{"compound": "PtTe (platinum telluride)", "system": "(101) film, about 14 Å thick, with Se for the outermost Te", "method": "DFT (r2SCAN)", "ionization potential [eV]": 5.36}
{"compound": "Ga₂Al₃As₃Sb₂ (100)", "space_group": "No. 119", "system": "6.2 Å film", "method": "hybrid DFT (HSE06)", "ionization potential [eV]": 5.22}
{"compound": "CdZn₃S₄ (cadmium zinc sulfide)", "space_group": "No. 8", "system": "(010) face, 7.7 Å film", "method": "DFT (r2SCAN)", "ionization potential [eV]": 6.41}
{"compound": "BaHfWN₄ (barium hafnium tungsten nitride)", "space_group": "No. 11", "system": "(110) face, 7.9 Å film", "method": "mTASK", "ionization potential [eV]": 3.32}